{"formula": "ordered InTe₀.₂₅Se₀.₇₅", "sg": "R3m, no. 160", "xc": "an optimally tuned hybrid (PBE-based, with a spin-orbit correction)", "offset of the lowest direct gap above the band gap, calculated with the optimally tuned hybrid [eV]": 0.00}
{"formula": "H3P5O9", "sg": "P-1", "xc": "r2SCAN", "atomic volume [A^3/atom]": 16.3}
{"formula": "KCa13Sb7", "sg": "P4/nmm", "xc": "r²SCAN+rVV10", "total magnetic moment per atom [μ_B/atom]": 0.00}
{"formula": "Zn₂Sn₂Sb₃As", "sg": "C2, no. 5", "case": "(31-1) surface", "xc": "r²SCAN+rVV10", "γ_surf [J/m²]": 0.63}
{"formula": "FeV3N4", "sg": "P63/mmc", "case": "(10-12) surface", "xc": "r2SCAN", "γ_surf [J/m²]": 2.60}
{"formula": "GaAs", "sg": "P31m, no. 157", "case": "(11-20) surface", "measured": "GaAs (zinc-blende, F-43m): surface energy = 0.86 J/m² ((110) face)", "xc": "r²SCAN+rVV10", "γ_surf [J/m²]": 0.98}
{"formula": "Li₂NiGe", "sg": "F-43m, no. 216", "case": "(111) surface, slab: large", "xc": "BEEF-vdW, on RPBE's structures", "ΔE_ads of H* (DFT, BEEF-vdW) [eV]": -0.26, "ΔE_ads of N* (DFT, BEEF-vdW) [eV]": 0.38, "hydrogen adsorption energy minus nitrogen adsorption energy with the BEEF-vdW functional [eV]": -0.64}
{"formula": "Cd₃(CO₃)₂", "sg": "P-1, no. 2", "xc": "r2SCAN", "total magnetic moment per atom [μ_B/atom]": 0.00}
{"formula": "PdIn₁₄Ge₆S₂₈", "sg": "P-1, no. 2", "case": "(010) surface", "xc": "r2SCAN", "γ_surf [J/m²]": 0.22}
{"formula": "NiNb7V7AsO32", "sg": "P1", "xc": "HSE06", "B (HSE06) [GPa]": 223, "shear modulus (HSE06) [GPa]": 109, "E (HSE06) [GPa]": 280}
{"formula": "Zr₂₆N₂₇", "sg": "Fm-3m, no. 225", "xc": "r2SCAN", "E_form [eV/atom]": -1.93}
{"formula": "ZnAu₂SiSe₄", "sg": "I-4, no. 82", "case": "(101) surface", "xc": "r2SCAN", "γ_surf [J/m²]": 0.11}
{"formula": "GeO₂", "sg": "I-43m, no. 217", "xc": "the study of doping limits (r²SCAN, against HSE06's band edges)", "p-type Fermi-level pinning energy above the valence-band maximum [eV]": 1.09}
{"formula": "Li₂ZnF₄", "sg": "Fd-3m, no. 227", "xc": "r2SCAN", "E_form [eV/atom]": -2.90}
{"formula": "Ni₆Ge₂Si", "sg": "P-62m, no. 189", "xc": "r2SCAN", "total magnetic moment per atom [μ_B/atom]": 0.00}
{"formula": "Al₂S₃", "sg": "C2/m, no. 12", "measured": "Al2S3 (α, P61): band gap = 4.1 eV (300 K)", "xc": "HSE06", "calculated Eg^dir [eV]": 2.72}